First-principles data

Calculations on La2TaNb3Au4 (C222) with HSE06 hybrid DFT yield a lowest optical-branch frequency at the BZ center (negative for an imaginary mode) of -82.22 cm⁻¹. With r2SCAN meta-GGA, we obtain for Mg2Hg3S4Se (R3m) a ΔEf of -0.78 eV/atom. With HSE06 hybrid DFT, we obtain for ZrAuInSn (Pmmm) a near-Fermi-level density of states (DOS, window half-width ≈ 0.2 eV) of 0.365 states/eV per atom and a mean magnitude of the group velocity on the Fermi surface of 6.805 10⁵ m/s. With PET-OMAD-S (machine-learned potential), we obtain for CaIr2SiSn (I4mm) a B0 of 115 GPa. With vdW-DF3-opt2, we obtain for SnHf2SiO8 (P2/m) a theoretical band gap of 2.26 eV. Calculations on Mg3N2 (P6_3/mmc) with r2SCAN meta-GGA yield a V/N of 12.5 Å^3/atom. With r2SCAN meta-GGA, we obtain for Au2SnSTe2 (P3m1) (at the lattice parameters of In2SnSTe2) (remark: doubtful: this method may have relaxed the cell to another structure than the given one) a lowest optical-branch frequency at the BZ center (negative for an imaginary mode) of -30.70 cm⁻¹. Calculations on MgCu2O4 (Pmna) with r2SCAN meta-GGA (remark: doubtful: two programs disagree under PBEsol) yield a hole conductivity effective mass (directional harmonic mean) of 1.586 mₑ. Calculations on AgTeO (P1) with r2SCAN-L yield a V/N of 20.5 Å^3/atom. With r2SCAN meta-GGA, we obtain for TaW5 (Cmmm) a ρ(300 K) of 5.2 μΩ cm. Calculations on MgZrRu4 (F-43m) ((001)-plane biaxial strain: +3%) with BLYP yield a near-Fermi-level density of states (DOS, window half-width ≈ 0.2 eV) of 1.256 states/eV per atom, a strain energy Es of 9.880 meV atom⁻¹ and a mean in-plane stress (negative in compression) of 3.306 GPa. Calculations on Ca3Fe2O5 (Immm) with r2SCAN meta-GGA yield a near-Fermi-level density of states (DOS, window half-width ≈ 0.2 eV) of 0.257 states/eV per atom and a spin polarization ratio near the Fermi energy of -76.44 %.